CHOH* → CH* + OH* step on the Ni/Si-terminated NiSi(010) slab (bulk axes ordered b < a < c) by rev-vdW-DF2 (remark: this method missed its lab check) -> activation barrier from the adsorbed reactant 0.30 eV
dissociation of adsorbed NH into adsorbed H and N on NH-covered Rh(111) (precoverage 7.9 nm⁻²), 1.01 nm² cell by optB88-vdW//rev-vdW-DF2 (remark: the same calculation in rev-vdW-DF2 missed its lab check on clean surfaces' barriers; the layer rearranges into a higher form than its reference, and a lower one may exist) -> activation barrier from the adsorbed reactant 1.20 eV, reverse activation barrier from the separately adsorbed products 0.85 eV, energy of the transition state less that on the clean surface, both relative to the gas 1.45 eV
scission of surface-bound CHNH into surface-bound CH and NH on Cu(111) by RPBE//rev-vdW-DF2 -> activation barrier from the adsorbed reactant 1.69 eV
the reaction CHNH2* → CNH2* + H* on Mo(110) by optB88-vdW//rev-vdW-DF2 (remark: the same calculation in rev-vdW-DF2 missed its lab check) -> activation barrier from the adsorbed reactant 0.36 eV
scission of surface-bound Ru(C₂H₅)(CO)₂ into surface-bound Ru(C₂H₅)(CO) and CO on Ru(10-11) by r2SCAN+rVV10//rev-vdW-DF2 (remark: the same calculation in rev-vdW-DF2 missed its lab check) -> activation barrier from the adsorbed reactant 0.12 eV
ligand-loss step Al(N(CH₃)₂)3Cl(ad) → Al(N(CH₃)₂)2Cl(ad) + N(CH₃)₂(ad) on the Al/Ir-terminated IrAl(110) slab by optB88-vdW//rev-vdW-DF2 (remark: the same calculation in rev-vdW-DF2 missed its lab check; DFT didn't follow the whole path) -> activation barrier from the adsorbed reactant 0.54 eV
the reaction Ir(CO)* → Ir* + CO* on Ir(211) by rev-vdW-DF2 (remark: this method missed its lab check) -> activation barrier from the adsorbed reactant 0.45 eV
the reaction SiCl2I2* → SiClI2* + Cl* on Si-terminated hexagonal MoSi2(10-11) by rev-vdW-DF2 (remark: this method missed its lab check; an earlier saddle may be higher) -> activation barrier from the adsorbed reactant 0.37 eV, energy of the transition state relative to the gas-phase reactant -0.28 eV
splitting of chemisorbed CH₃NCH into adsorbed CH₂NCH and a hydrogen adatom on Si-terminated CoSi₂(111) by RPBE//rev-vdW-DF2 -> activation barrier from the adsorbed reactant 1.53 eV
splitting of chemisorbed CHCHCHCHCH into adsorbed CHCHCCHCH and a hydrogen adatom on Si-terminated NiSi₂(111) by r2SCAN+rVV10//rev-vdW-DF2 (remark: the same calculation in rev-vdW-DF2 missed its lab check) -> activation barrier from the adsorbed reactant 1.12 eV
elementary step CH₃O* → CH₃* + O* at the N/Ti-terminated (100) surface of TiN by rev-vdW-DF2 (remark: this method missed its lab check; a structure isn't fully relaxed) -> activation barrier from the adsorbed reactant 2.05 eV
elementary step CH₃CCHCCH₂* → CH₂CCHCCH₂* + H* at the Al/Sc-terminated (111) surface of Al₃Sc by rev-vdW-DF2 (remark: this method missed its lab check) -> activation barrier from the adsorbed reactant 0.86 eV